Computed values

* C₁₀H₁₂MnN₂O₆ in C2/c, monoclinic: r2SCAN+rVV10 electron density-of-states effective mass 3.1 m₀, effective density of states in the conduction band at 300 K 1.4e+20 cm⁻³, gap to the next-higher conduction band in the same spin channel 0.33 eV, hole DOS mass mdh 25 m₀, hole effective density of states (Nv) at 300 K 3.2e+21 cm⁻³, spacing between the uppermost valence band and the next one of like spin 0.13 eV
* Sr₂CaP₂O₈ in R3̄m, rhombohedral: r²SCAN electron density-of-states effective mass 0.54 m₀, effective density of states in the conduction band at 300 K 9.9e+18 cm⁻³, gap to the next-higher conduction band 0.62 eV, hole effective mass 3.1 m₀, hole DOS mass mdh 5.8 m₀, hole effective density of states (Nv) at 300 K 3.5e+20 cm⁻³
* VAt₂ in P3̄m1, trigonal: r2SCAN+rVV10 electron density-of-states effective mass 5.4 m₀, effective density of states in the conduction band at 300 K 3.2e+20 cm⁻³, gap to the next-higher conduction band in the same spin channel 0.02 eV, hole effective mass 6.4 m₀, hole DOS mass mdh 6.0 m₀, hole effective density of states (Nv) at 300 K 3.7e+20 cm⁻³
* Ga₂RbCsAs₂O₇ in Imm2, orthorhombic: r²SCAN electron density-of-states effective mass 2.1 m₀, effective density of states in the conduction band at 300 K 7.8e+19 cm⁻³, gap to the next-higher conduction band 0.76 eV, hole effective mass 2.9 m₀, hole DOS mass mdh 8.1 m₀, hole effective density of states (Nv) at 300 K 5.8e+20 cm⁻³